Simulation summary

VAs [P6_3/mmc, hexagonal] by PBEsol -> mass density 7.16 g/cm^3, D(EF) 0.67 per eV per atom [measured: VAs (Pnma): density 6.28 g/cm³]
BaGe2 [Cmmm, orthorhombic] by r2SCAN -> mass density 5.52 g/cm^3, cohesive energy (E_coh) 3.83 eV/atom, D(EF) 0.353 per eV per atom [measured: BaGe2 (orthorhombic BaSi2 type, Pnma): density 5.14 g/cm³]